DFT results

As4 Bi2 Se1 Te8 (space group Cm) by LDA (remark: doubtful) → CBM effective mass 0.07 m_0
TiNbO4 (space group I-4m2) by MACE-MPA-0 (machine-learned potential) → V/N 12.5 Å³/atom
graphite (carbon) (space group P63/mmc), (0001) in-plane biaxial strain of +1% by rev-vdW-DF2 → lattice constant a 2.493 Å, lattice parameter c 6.637 Å, crystal density 2.233 g/cm³, mean nearest-neighbour distance 1.439 Å, min. C–1NN distance 1.439 Å, maximum first-shell bond length around carbon 1.439 Å; vs measured: unstrained C (graphite, P63/mmc): a = 2.456, c = 6.706 Å, density = 2.25 g/cm³ (fibre)
ordered Ba0.5Sr0.5PbO3 (space group Imm2) by PBEsol → calculated smallest valence-to-conduction band gap at the same k-point 0.397 eV